Calculated properties

Formula & Space group & Case & Method & Ionization energy [eV] \\
\hline
Mg3ZnO4 & I4/mmm & (100) surface, 8.5 Å film & DFT-PBE & 4.8 \\